{"formula": "O vacancy near the amorphous SiO2/amorphous InGaZnO4 interface", "case": "6.3 Å into the amorphous InGaZnO4 from interface 2, total charge 0, reaction: the O vacancy + H2 → 2 H on its cations", "xc": "HISS + transition-state theory with a kT/h prefactor", "remark": "one path at one site in one model; an end point may not be fully relaxed; more than one step, with one saddle converged; the products have a lower arrangement; not checked against measurements", "log10 kr (s⁻¹, ZPE-corrected, T = 125 °C)": 0.4, "log10 kr (s⁻¹, ZPE-corrected, T = 400 °C)": 5.7}
{"formula": "amorphous oxide of In and Zn in the atomic ratio 1:3", "case": "O atom (bonded to 2 In and 2 Zn at 2.06 to 2.20 Å), sample 1, generated by quenching, no defect introduced", "xc": "LAK on r2SCAN geometries", "remark": "such values missed their lab check; a learned potential made the glass", "nuclear quadrupole coupling constant C_Q of ¹⁷O [MHz]": -3.45}